Simulation summary

[r2SCAN+D4] (11-20)-oriented rhombohedral Hg3MgSeTe3 surface (space group R3m), 6.8 Å thick film: CBM depth below vacuum = 4.08 eV
[r2SCAN+SOC] (10-10)-oriented trigonal PbCs2F6 surface (space group P-3m1), 11.1 Å thick film: CBM depth below vacuum = 3.21 eV
[HSE] AuAlS2 (space group P42/m), (101) surface, 8.3 Å film: CBM depth below vacuum = 3.30 eV
[DFT-LDA] Ca4AlSn3 (space group I4/mcm), (101) surface, 10.6 Å film: CBM depth below vacuum = 3.31 eV
[HSEsol] (100)-oriented tetragonal Zn2Hg2MgTe5 surface (space group I-4m2), 4.5 Å thick film: CBM depth below vacuum = 3.35 eV
[HSE] (11-20)-oriented rhombohedral BiSr2I surface (space group R-3m), 9.7 Å thick film: CBM depth below vacuum = 2.65 eV
[rev-vdW-DF2] (010)-oriented monoclinic BeK2O2 surface (space group P2_1/c), 11.5 Å thick film: CBM depth below vacuum = 1.99 eV
[r2SCAN+D3(BJ)-ATM] (110)-oriented orthorhombic Sr2OTe surface (space group Cmcm), 4.1 Å thick film: CBM depth below vacuum = 1.79 eV
[GGA-PBEsol] (11-20)-oriented hexagonal HfBaAs2 surface (space group P6_3/mmc), 4.0 Å thick film: CBM depth below vacuum = 3.09 eV
[HSE] Ba2ThAg2Se5 (space group C2/m), (100) surface, 19.0 Å film: CBM depth below vacuum = 3.01 eV
[DFT-LDA] (100)-oriented perovskite GaYO3 surface, 11.1 Å thick film: CBM depth below vacuum = 3.93 eV
[r2SCAN+D3(BJ)-ATM] SrGaAlSe4 (space group P4/nbm), (100) surface, 3.8 Å film: CBM depth below vacuum = 3.11 eV